Simulation summary

r2SCAN gives a Ga atom (bonded to 5 O; 3.84 Å from the defect) at an O vacancy (charge +2; the missing O was bonded to 2 In and 1 Zn; nearest metals Zn at 2.0 Å, In at 2.1 Å, In at 2.3 Å, Zn at 2.7 Å and Zn at 3.1 Å) in non-crystalline InGaZnO<sub>4</sub> (remark: not checked against measurements; a learned potential made the glass; without the cell's charged background, about 0.2 eV higher per unit of positive charge; with the core hole its sign may differ) a Ga 1s binding energy shift without final-state effects, relative to the Ga average in the defect-free film of -0.02 eV and a Ga 1s binding energy shift in the initial-state approximation, relative to the same atom without the defect of -0.04 eV.